First-principles data

r2SCAN gives Mo3C2Si (space group P63/mmc, hexagonal) a cell length a of 3.089 Å and a unit-cell edge length c of 17.36 Å. N12 predicts that the (11-20) surface of ZnAlAsS (space group R3m) (3.9 Å film) has an electron affinity χ of 2.88 eV. PBEsol gives Al substituting for In in φ-AgIn2 (space group I4/mcm) (25% Al) a D(E) averaged from about 0.4 eV below to about 0.4 eV above EF of 0.374 states/eV per atom. OFR2 gives the neutral N_C defect in TaTi2C2N (space group P-3m1, trigonal) (24-atom supercell, elemental reference states) (remark: doubtful: it includes the strain energy of another functional's geometry) a formation energy of -1.33 eV. PBEsol gives a neutral Al vacancy (site 2 of 5) in GaAl5P2As4 (space group P3m1) (48-atom cell) (remark: doubtful: the moment doesn't fit the electron count, so bands are partly filled on this k-mesh) a total magnetization of the cell of 0.862 Bohr magnetons and a largest local magnetic moment (spin contribution) of 0.198 Bohr magnetons. vdW-DF-cx predicts that Mo substituting for Nb in Nb2Cr3Fe (space group R-3m) (1 in 8) (remark: doubtful: it includes the strain energy of another functional's geometry) has a substitution energy E_sub of 0.37 eV. vdW-DF-C09 gives MoHf5Si4 (space group P4/m, tetragonal) a D(E) averaged from about 0.4 eV below to about 0.4 eV above EF of 0.467 states/eV per atom. PBEsol predicts that the neutral V_Pd defect (13-fold site) in Pd3CrTi4 (space group P4/mmm, tetragonal) (32-atom supercell, elemental reference states) has a formation energy of 2.49 eV. LDA (VWN) gives CrZrB(001) surface (space group P4/nmm, tetragonal) (d_slab = 13.4 Å) a D(E) averaged from about 0.2 eV below to about 0.2 eV above EF of 0.761 states/eV per atom. MACE-MPA-0 (machine-learned potential) gives the (110) surface of Sc5CoAg4 (space group P4/mmm) (6.9 Å film) a surface energy of 1.11 J m⁻². r2SCAN predicts that Cr2Ti2C3(001) surface (space group C2/m, monoclinic) (d_slab = 9.6 Å) (remark: doubtful: the cells may be in different spin or electronic states, so their differences needn't come from the stated change) has a surface energy of 1.93 J m⁻². vdW-DF2 predicts that Ga2Ni4Y2Sr(110) surface (space group C2/m, monoclinic) (d_slab = 7.6 Å) (remark: doubtful: it includes the strain energy of another functional's geometry) has a surface energy of 0.99 J m⁻². MACE-MPA-0 (machine-learned potential) predicts that Pd8NbTi2(100) surface (space group C2/m, monoclinic) (d_slab = 13.2 Å) has a surface energy of 1.91 J m⁻². r2SCAN+rVV10 gives Ni substituting for Mg in MgCN2 (space group R-3m) (1 in 16) a total magnetization of the cell of 2 Bohr magnetons and a largest local magnetic moment (spin contribution) of 1.600 Bohr magnetons. BLYP gives a (110) film of Ti3W2Zn (about 9 Å thick, with V for the outermost Ti) (remark: doubtful) a largest local magnetic moment (spin contribution) of 0.451 Bohr magnetons. rMS-RPBEl predicts that tin monoarsenide (space group R3m, rhombohedral) (remark: doubtful: it includes the strain energy of another functional's geometry) has an E_form of -0.03 eV atom⁻¹. HSE12s gives NiRhLaSi2 (space group P4/nmm, tetragonal) a calculated VBM–CBM gap of 0.00 eV. optB88-vdW gives Nb2TaCN2 (space group P3m1, trigonal) a D(E) averaged from about 0.4 eV below to about 0.4 eV above EF of 0.319 states/eV per atom. r2SCAN gives Pd substituting for Co in ZrCoNiSn (space group F-43m) (1 in 8) a degree of spin polarisation around EF of -49.54 %, a total magnetization of the cell of 12.35 Bohr magnetons and a largest local magnetic moment (spin contribution) of 1.573 Bohr magnetons. HSE06 predicts that a neutral Se vacancy (site 2 of 2) in a sheet of Hf2S3Se (36-atom cell) has an electron affinity χ of 4.68 eV. PBEsol predicts that the Cd_Zn defect in MnBi2ZnO6 (space group R3, rhombohedral) (1 out of 4) has a calculated largest Eg near the Fermi energy of 0.870 eV and a calculated energy of the lowest unoccupied state relative to the highest occupied state of 0.870 eV. HISS predicts that the (11-20) surface of AcScTeO6 (space group P312) (5.4 Å film) has an electron affinity χ of 3.38 eV. r2SCAN gives the Pb_Ge defect (4-fold site) in IrBaGe3 (space group I4mm, tetragonal) (1 out of 15) a D(E) averaged from about 0.4 eV below to about 0.4 eV above EF of 0.388 states/eV per atom. r2SCAN gives gallium(III) antimonide a cell length a of 6.134 Å. Experiment gives it a = 6.095 Å (298 K).